Computed values

Y<sub>4</sub>AsSe<sub>3</sub> in I4/mmm, La dopant on an Y site (next to 2 As and 4 Se), 1 out of 16 by HSE (remark: doubtful: it includes the strain energy of another functional's geometry) -> substitution energy -0.15 eV
ZrSnSe<sub>4</sub> in Pmn2<sub>1</sub>, Ti dopant on a Zr site, 1 out of 4 by MACE-MPA-0 (machine-learned potential) (remark: doubtful: it includes the strain energy of another functional's geometry) -> substitution energy 0.67 eV
FeSO<sub>4</sub>F in C2/c, Mn dopant on a Fe site, 1 out of 4 by GGA-PBEsol (remark: not the ground state) -> substitution energy -1.00 eV
PdV<sub>2</sub>Te<sub>6</sub>, Ir dopant on a vanadium site in a sheet, 1 out of 6 by LDA (remark: doubtful: it includes the strain energy of another functional's geometry) -> substitution energy 0.45 eV
SrGaP in Pnma, Cl dopant on a P site, 1 out of 8 by AM05 (remark: doubtful: it includes the strain energy of another functional's geometry) -> substitution energy -0.37 eV
In<sub>6</sub>P<sub>2</sub>AsSb<sub>3</sub> in Pm, Te dopant on a Sb site (site 3 of 3), 1 out of 6 by GGA-PBEsol (remark: doubtful) -> substitution energy -0.14 eV
MgZnGaAl<sub>2</sub> in I4mm, Li dopant on a Mg site, 1 out of 5 by r²SCAN -> substitution energy -0.40 eV
Pt2BiTe3 in P-3m1, Sn substituting for Bi, 1 in 6 by r²SCAN -> substitution energy -0.14 eV
Sc<sub>4</sub>Ge<sub>2</sub>Sb in I-42d, Ga dopant on a Sb site, 1 out of 4 by PET-OMat-S (machine-learned potential) -> substitution energy 0.83 eV
CaHfCu<sub>4</sub>Al<sub>2</sub> in P-6m2, Mo dopant on a Hf site, 1 out of 4 by vdW-DF3-opt1 (remark: doubtful: it includes the strain energy of another functional's geometry) -> substitution energy 1.73 eV
In<sub>2</sub>GaAl<sub>3</sub>As<sub>6</sub> in P3m1, Sn dopant on an In site (site 2 of 2), 1 out of 8 by GGA-PBEsol (remark: doubtful) -> substitution energy 0.77 eV
Cs<sub>2</sub>MoF<sub>6</sub> in P-3m1, K dopant on a Cs site, 1 out of 6 by GGA-PBEsol -> substitution energy 0.26 eV
Ca<sub>2</sub>Pt<sub>4</sub>GaSi<sub>3</sub> in C222, As dopant on a Si site (5-fold site), 1 out of 9 by rev-vdW-DF2 (remark: doubtful: it includes the strain energy of another functional's geometry) -> substitution energy 0.52 eV
Sc<sub>2</sub>CoPt<sub>3</sub>Si<sub>4</sub> in P-4m2, As dopant on a Si site (site 3 of 3), 1 out of 16 by HSE (remark: doubtful: it includes the strain energy of another functional's geometry) -> substitution energy 0.49 eV
HfPd<sub>2</sub>Ag in P4/mmm, Ta dopant on a Hf site, 1 out of 8 by r²SCAN (remark: doubtful) -> substitution energy 1.64 eV
AgAlSiS<sub>4</sub> in I-4, Ga dopant on an Al site, 1 out of 5 by revTPSS (remark: doubtful: it includes the strain energy of another functional's geometry) -> substitution energy 0.99 eV
Ca4Bi2O in I4/mmm, As substituting for Bi, 1 in 10 by HSE -> substitution energy -0.63 eV
NbTi<sub>2</sub>Si<sub>2</sub>C<sub>5</sub> in P3m1, Ge dopant on a Si site (site 1 of 2), 1 out of 8 by r²SCAN -> substitution energy 1.18 eV
Sr<sub>5</sub>Bi<sub>2</sub>O<sub>2</sub> in P4/mmm, Ca dopant on a Sr site (14-fold site), 1 out of 20 by GGA-PBEsol -> substitution energy -0.21 eV
Mg<sub>5</sub>Zn in Pmmm, Cd dopant on a Zn site, 1 out of 12 by OFR2 (remark: doubtful: it includes the strain energy of another functional's geometry) -> substitution energy 0.01 eV
CaPd3Si2 in Imm2, As substituting for Si (site 2 of 2), 1 in 12 by MACE-MPA-0 (machine-learned potential) -> substitution energy 0.43 eV
Heusler NbRu<sub>2</sub>Al, Cd dopant on an Al site, 1 out of 8 by PET-OMAD-S (machine-learned potential) -> substitution energy 2.33 eV
Zn<sub>6</sub>SeTe<sub>5</sub> in Pmm2, Al dopant on a Zn site (site 1 of 4), 1 out of 12 by GAM (remark: doubtful: it includes the strain energy of another functional's geometry) -> substitution energy 1.87 eV
SnW2MoS8 in Pmm2, Ta substituting for W (site 1 of 2), 1 in 4 by PET-OMAD-S (machine-learned potential) (remark: doubtful: it includes the strain energy of another functional's geometry) -> substitution energy -1.15 eV